Calculated properties

| compound | case | functional | remark | effective coordination number (ECN) in cation layer 1, counting from the positively polarised face | effective coordination number (ECN) in cation layer 2, counting from the positively polarised face |
|---|---|---|---|---|---|
| a free-standing (111) film of 2 cation layers cut from polar orthorhombic (Pca21) HfO2 | polar axis c, with 1 × (OH⁻ added on the positive face and H⁺ added on the negative face) per 45 Å² cell | r²SCAN+rVV10 | not checked against measurements | 5.8 | 5.9 |